Calculated properties

When a hexagonal zirconium nitride(10-10) slab [P6_3/mmc] (thickness t = 11.0 Å) is calculated with PBE (remark: doubtful: it includes the strain energy of another functional's geometry), the surface energy is 1.5 J m-2.